Computed values

| crystal | space group | case | functional | formation energy [eV] |
|---|---|---|---|---|
| tetragonal Fe13Co3 | P4/mmm | neutral point defect Vac_Fe (site 4 of 4), 32-atom simulation cell, Co-rich chemical potentials | PBEsol | 2.48 |
| orthorhombic MgCuPI | Pmm2 | neutral point defect Cu_P, 32-atom supercell, referenced to the pure elements | PBEsol | 1.15 |